Computed values

According to r²SCAN, the (130) surface of Ti3SbN (Cmcm) has a workfunction of 3.90 eV.